Simulation summary

At the HSE06 ΔSCF on r²SCAN+rVV10 geometries level, a surface F atom (bonded to Hf; 0.5 Å below the adsorbate-free surface's top heavy atom) beside intact adsorbed SiHMe3 on F-terminated m-HfO₂(1̄11) (18.3 F nm⁻²) (areal coverage of 0.76 per square nanometer) (remark: its lab check passed, but had no case like this; the surface is metastable, as it has a lower form; a bond of the surface opens) shows a F 1s binding energy (referenced to the vacuum level of the adsorbate-free surface, calibrated to one measured line) of 691.19 eV. At the RPBE ΔSCF on r²SCAN+rVV10 geometries level, an F atom (bonded to Pt of the surface) of the adsorbed product of the step WF6 → WF5* + F* on bare Pt(111) (coverage 0.94 per nm²) (remark: its lab check passed, but had no case like this; the program warned about the relaxation's electronic state; the product may have lower forms) shows an EB(F 1s) (EF = 0, calibrated to one experimental line) of 681.41 eV. At the PBEsol ΔSCF on r²SCAN+rVV10 geometries level, an F atom (bonded to C; F-C 1.32 Å; one of 2 alike) of intact adsorbed hexafluoroacetylacetone (enol) on MgO(100) (clean surface) (areal coverage of 0.71 per square nanometer) (remark: its lab check passed, but had no case like this; at best metastable, as a reacted form is lower; a bond of the surface opens) shows a F 1s binding energy (referenced to the vacuum level of the adsorbate-free surface, calibrated to one measured line) of 693.04 eV. According to PBEsol ΔSCF on r²SCAN+rVV10 geometries, an F atom (bonded to Cl; accepting an H bond from N; one of 3 alike) of intact adsorbed ClF3 on Si(100)-(2×1):H,NH₂ with one of each on every dimer and all NH₂ along the same edge of the row (areal coverage of 0.85 per square nanometer) (remark: at best metastable, as a reacted form is lower; less sure, as electrons probably drifted into a level that the hole pulls down) has a F 1s binding energy (referenced to the vacuum level of the adsorbate-free surface, calibrated to one measured line) of 688.24 eV. According to r²SCAN ΔSCF on HSE06 geometries, an added F atom (bonded to 1 Si at 1.66 Å and 2 La at 2.67 to 2.68 Å; at the SiO2/HfO2 interface nearest the channel's upper face) at an O vacancy with added F (charge +1; at the SiO2/HfO2 interface nearest the channel's upper face) in a stack of La-doped HfO₂/SiO₂ gate stack on Si(001) (remark: atoms' shifts narrowly missed their lab check; one small model of the interface; a final state kept from drawing electrons into an empty level) has a F 1s BE (vs. Si VBM, calibrated to one measured peak) of 687.90 eV. According to PBEsol ΔSCF on r²SCAN+rVV10 geometries, a surface F atom (bonded to Al, and to W of the adsorbate; level with the adsorbate-free surface's top heavy atom) beside intact adsorbed WF6 on AlN(0001), with three F for every four top Al atoms (coverage 1.00 per nm²) (remark: its lab check passed, but had no case like this; the slab has an unscreened polarization field; the slab's own field lowers the top's lines by roughly 0.55 eV against the substrate's; a bond of the surface opens) has a F 1s binding energy (referenced to the vacuum level of the adsorbate-free surface, calibrated to one measured line) of 693.31 eV. According to r²SCAN ΔSCF on r²SCAN+rVV10 geometries, an F atom (bonded to B) of intact adsorbed BF3 on hydroxylated monoclinic ZrO2(-111), with 4.5 bridging OH per nm² (coverage 0.75 per nm²) (remark: its lab check passed, but had no case like this; a bond of the surface opens) has a F 1s binding energy (referenced to the vacuum level of the adsorbate-free surface, calibrated to one measured line) of 691.31 eV. At the HSE06 ΔSCF on r²SCAN+rVV10 geometries level, an F atom (bonded to Ga of the surface) of reacted hexafluorobutadiene (split into F (on Ga) and C4F5 (on Ga and O)) on β-Ga₂O₃ (010) surface without adsorbates (areal coverage of 0.73 per square nanometer) (remark: its lab check passed, but had no case like this; the surface is metastable, as it has a lower form; other products may be lower) shows a F 1s binding energy (referenced to the vacuum level of the adsorbate-free surface, calibrated to one measured line) of 689.80 eV. At the r²SCAN ΔSCF on HSE06 geometries level, an added F atom (bonded to 1 Hf at 2.12 Å and 1 Zr at 2.13 Å with an angle of 123°; 0.7 Å into the orthorhombic Hf0.5Zr0.5O2 from the interface) at an O vacancy with added F (charge 0; spin moment 1 μB; 0.7 Å into the orthorhombic Hf0.5Zr0.5O2 from the interface) in a stack of orthorhombic Hf0.5Zr0.5O2(100) on amorphous SiO2 (remark: atoms' shifts narrowly missed their lab check; one small model of the interface; the alloy is an ordered stand-in; the mean of any spin-split line) shows a core-level F 1s binding energy (from the valence band maximum of orthorhombic Hf0.5Zr0.5O2, calibrated to one measured line) of 683.01 eV. According to HSE06 ΔSCF on r²SCAN+rVV10 geometries, an F atom (in C2F3O2; bonded to C; one of 2 alike) of the adsorbed product of the step OH* + CF3COOH → O2CCF3* + H2O on hydroxylated (111) surface of bixbyite-type Y₂O₃ with a bridging OH coverage of 3.1 nm⁻² (areal coverage of 0.52 per square nanometer) (remark: its lab check passed, but had no case like this; the product may have lower forms) has a F 1s binding energy (referenced to the vacuum level of the adsorbate-free surface, calibrated to one measured line) of 693.30 eV. According to PBEsol ΔSCF on r²SCAN+rVV10 geometries, an F atom (bonded to Mo, and to Zn of the surface; one of 2 alike) of intact adsorbed MoF6 on fluorinated wurtzite ZnO(10-10), with 11.9 F per nm² (coverage 0.75 per nm²) (remark: its lab check passed, but had no case like this; the surface is metastable, as it has a lower form; partly dissociated, with a bond stretched by over 18%; at best metastable, as a reacted form is lower; a bond of the surface opens) has a F 1s binding energy (referenced to the vacuum level of the adsorbate-free surface, calibrated to one measured line) of 691.45 eV. According to r²SCAN ΔSCF on r²SCAN+rVV10 geometries, an F atom (in F5W; bonded to W, and to Rh of the surface; one of 2 alike) of the adsorbed product of the step WF6 → WF5* + F* on clean Rh(111) surface (areal coverage of 1.01 per square nanometer) (remark: its lab check passed, but had no case like this; the product may have lower forms) has an EB(F 1s) (EF = 0, calibrated to one experimental line) of 684.04 eV. According to PBEsol ΔSCF on r²SCAN+rVV10 geometries, an F atom (in F4H3N2W; bonded to W; accepting an H bond from O; one of 3 alike) of the adsorbed product of the step O-WF5* + N2H4 → O-WF4(NHNH2)* + HF (earlier: WF6 binds at O-H and loses F as HF) on OH-terminated α-cristobalite SiO₂(101) bearing 4.9 single Si–OH groups per square nanometer (areal coverage of 0.61 per square nanometer) (remark: its lab check passed, but had no case like this; the product may have lower forms) has a F 1s binding energy (referenced to the vacuum level of the adsorbate-free surface, calibrated to one measured line) of 690.89 eV. At the PBEsol ΔSCF on HSE06 geometries level, an added F atom (bonded to 1 Zn at 2.02 Å and 1 In at 2.12 Å with an angle of 100°; 6.0 Å into the amorphous InGaZnO4 from the interface) at an O vacancy with added F (charge +1; 6.0 Å into the amorphous InGaZnO4 from the interface) in a stack of a-Al₂O₃-coated a-InGaZnO₄ (remark: atoms' shifts narrowly missed their lab check; one small model of the interface; includes a wider rearrangement of the stack) shows a F 1s peak position (binding energy, amorphous InGaZnO₄ VBM at zero, calibrated to one experimental peak) of 683.45 eV. At the r²SCAN ΔSCF on r²SCAN+rVV10 geometries level, an F atom (in HF, which has no bond to the surface; bonded to H; accepting an H bond from O, donating an H bond to O) of reacted atomic F (turned into HF (with H from the slab, with no bond to the surface)) on hydroxylated (0001) surface of α-Al₂O₃ with a bridging OH density of 15.3 nm⁻² (areal coverage of 0.73 per square nanometer) (remark: its lab check passed, but had no case like this; other products may be lower) shows a F 1s binding energy (referenced to the vacuum level of the adsorbate-free surface, calibrated to one measured line) of 689.69 eV. According to HSE06 ΔSCF on r²SCAN+rVV10 geometries, an F atom (in F3S; bonded to S; F-S 1.59 Å) of reacted SF4 (split into F3S (on Ge) and F (on Si)) on Si0.5Ge0.5(100)-(2×1), with one H on each dimer atom (coverage 0.82 per nm²) (remark: its lab check passed, but had no case like this; one random arrangement of the alloy; other products may be lower; less sure, as electrons probably drifted into a level that the hole pulls down) has a F 1s binding energy (referenced to the vacuum level of the adsorbate-free surface, calibrated to one measured line) of 691.02 eV. According to HSE06 ΔSCF on r²SCAN+rVV10 geometries, an F atom (bonded to Ti of the surface) of reacted ClF3 (split into ClF2 (on O) and F (on Ti)) on bare anatase TiO2(101) (coverage 0.86 per nm²) (remark: its lab check passed, but had no case like this; other products may be lower) has a F 1s binding energy (referenced to the vacuum level of the adsorbate-free surface, calibrated to one measured line) of 689.39 eV. At the r²SCAN ΔSCF on r²SCAN+rVV10 geometries level, an F atom (bonded to Cu of the surface; one of 2 alike) of reacted NF3 (split into NO (with O from the slab, with no bond to the surface) and 3 × F (on Cu)) on Cu₂O(111) (clean surface) (areal coverage of 0.81 per square nanometer) (remark: its lab check passed, but had no case like this; another termination may be more stable; the surface is metastable, as it has a lower form; includes a rearrangement of the slab; other products may be lower; less sure, as electrons probably drifted into a level that the hole pulls down) shows a F 1s binding energy (referenced to the vacuum level of the adsorbate-free surface, calibrated to one measured line) of 687.82 eV. According to r²SCAN ΔSCF on r²SCAN+rVV10 geometries, an F atom (in C4F3; bonded to C; F-C 1.36 Å; one of 2 alike) of reacted hexafluorobutadiene (split into 3 × F (on La) and C4F3 (on La and O)) on adsorbate-free hexagonal La₂O₃(0001) (areal coverage of 0.83 per square nanometer) (remark: its lab check passed, but had no case like this; other products may be lower; a little less sure, as it converged slowly) has a F 1s binding energy (referenced to the vacuum level of the adsorbate-free surface, calibrated to one measured line) of 691.43 eV. According to PBEsol ΔSCF on r²SCAN+rVV10 geometries, an F atom (in F5W; bonded to W) of the adsorbed product of the step O-H* + WF6 → O-WF5* + HF on 4H-SiC(0001) with a monolayer of OH (one on each top Si site) (areal coverage of 1.02 per square nanometer) (remark: its lab check passed, but had no case like this; an idealized termination; the product may have lower forms; less sure, as electrons probably drifted into a level that the hole pulls down) has a F 1s binding energy (referenced to the vacuum level of the adsorbate-free surface, calibrated to one measured line) of 690.01 eV. According to r²SCAN ΔSCF on r²SCAN+rVV10 geometries, an F atom (in F5W; bonded to W) of the adsorbed product of the step O-H* + WF6 → O-WF5* + HF on rutile SnO₂(110) hydroxylated to 4.7 terminal OH and 4.7 bridging OH per nm² (areal coverage of 0.78 per square nanometer) (remark: its lab check passed, but had no case like this; the product may have lower forms; less sure, as electrons probably drifted into a level that the hole pulls down) has a F 1s binding energy (referenced to the vacuum level of the adsorbate-free surface, calibrated to one measured line) of 690.28 eV. According to PBEsol ΔSCF on r²SCAN+rVV10 geometries, an F atom (bonded to W; accepting 2 H bonds from O) of intact adsorbed WF6 on (0001)-oriented β-Si₃N₄ with surface concentrations of 6.0 × 10¹⁴ OH/cm² and 6.0 × 10¹⁴ NH/cm² (areal coverage of 0.67 per square nanometer) (remark: its lab check passed, but had no case like this; the surface is metastable, as it has a lower form; a bond of the surface opens) has a F 1s binding energy (referenced to the vacuum level of the adsorbate-free surface, calibrated to one measured line) of 690.31 eV. At the r²SCAN ΔSCF on HSE06 geometries level, an added F atom (bonded to 2 Hf at 2.06 to 2.08 Å with an angle of 149°; 0.8 Å into the monoclinic HfO2 from the interface) at an O vacancy with added 2 F (charge -2; 0.2 Å into the amorphous SiO2 from the interface) in a stack of layer of (001)-oriented m-HfO₂ with an amorphous SiO₂ underlayer (remark: atoms' shifts narrowly missed their lab check; one small model of the interface; atoms move off their sites) shows a core-level F 1s binding energy (from the valence band maximum of monoclinic HfO2, calibrated to one measured line) of 682.45 eV. According to RPBE ΔSCF on r²SCAN+rVV10 geometries, an F atom (bonded to C) of intact adsorbed CF2 on O(2×2)/Ru(0001) surface with hcp-site O at 1/4 ML coverage (areal coverage of 0.99 per square nanometer) (remark: its lab check passed, but had no case like this; at best metastable, as a reacted form is lower) has an EB(F 1s) (EF = 0, calibrated to one experimental line) of 685.89 eV. According to RPBE ΔSCF on r²SCAN+rVV10 geometries, an F atom (bonded to Ta; one of 3 alike) of intact adsorbed TaF5 on adsorbate-free (111) surface of CoSi₂ with Si/Co/Si as its top three atomic layers (areal coverage of 0.91 per square nanometer) (remark: its lab check passed, but had no case like this; partly dissociated, with a bond stretched by over 18%) has an EB(F 1s) (EF = 0, calibrated to one experimental line) of 684.92 eV. At the HSE06 ΔSCF on r²SCAN+rVV10 geometries level, an F atom (bonded to C; one of 6 alike) of intact adsorbed hexafluoroacetylacetone (enol) on p(2×2) asymmetric-dimer reconstruction of clean Ge(100) (areal coverage of 0.78 per square nanometer) (remark: its lab check passed, but had no case like this) shows a F 1s binding energy (referenced to the vacuum level of the adsorbate-free surface, calibrated to one measured line) of 692.24 eV. At the RPBE ΔSCF on r²SCAN+rVV10 geometries level, an F atom (bonded to C, and to Ta of the surface) of intact adsorbed hexafluorobutadiene on structurally distorted (100)-oriented cubic TaN with a bare surface (areal coverage of 0.65 per square nanometer) (remark: its lab check passed, but had no case like this; the thin slab distorts; the surface is metastable, as it has a lower form; the slab is probably too thin, so it may be 0.4 eV off; at best metastable, as a reacted form is lower) shows an EB(F 1s) (EF = 0, calibrated to one experimental line) of 686.40 eV.